Simulation summary

bare TiN(100), dicarbonyl(cyclopentadienyl)(ethyl)ruthenium adsorbed on a full inhibitor layer of acetylacetone (enol) (bound by Hacac → C5H7O2* + ½ H2; 3.4 per nm²), less one molecule per cell,, 1.78 nm² cell, gas at 10 Pa / transition-state theory on rev-vdW-DF2//r2SCAN+rVV10 (remark: not checked against measurements; its electronic state is in doubt; with estimated vibrations) / common logarithm of the fraction of sites occupied by the intact molecule at equilibrium at 250 °C, disregarding reactions -11.7
clean W(110), MoCl5 adsorbed on a full inhibitor layer of FC6H4NH2 (bound by FC6H4NH2 → C6H5NF* + ½ H2; 2.7 per nm²), less one molecule per cell,, 1.48 nm² cell, gas at 10 Pa / transition-state theory on optB88-vdW//r2SCAN+rVV10 (remark: not checked against measurements; with estimated vibrations) / common logarithm of the fraction of sites occupied by the intact molecule at equilibrium at 400 °C, disregarding reactions 0.0
clean Mo(110), Mo(CO)6 adsorbed on a full inhibitor layer of diethyl sulfide (bound by Et2S → C2H5S* + C2H5*; 2.6 per nm²), less one molecule per cell,, 1.54 nm² cell, gas at 10 Pa / transition-state theory on r2SCAN+rVV10 (remark: not checked against measurements; the adsorbed molecule has taken so much charge that it has all but reacted; the inhibitors move aside, over an unknown barrier; the reference layer relaxed to a lower form; with estimated vibrations) / common logarithm of the fraction of sites occupied by the intact molecule at equilibrium at 250 °C, disregarding reactions 0.0
clean Cu(111), bis(ethylcyclopentadienyl)ruthenium adsorbed on a full inhibitor layer of 1-hexene (bound by BuCHCH2 → C6H11* + ½ H2; 2.7 per nm²), less one molecule per cell,, 1.48 nm² cell, gas at 10 Pa / transition-state theory on optB88-vdW//r2SCAN+rVV10 (remark: not checked against measurements; the inhibitors move aside, over an unknown barrier; with estimated vibrations) / common logarithm of the fraction of sites occupied by the intact molecule at equilibrium at 250 °C, disregarding reactions -1.6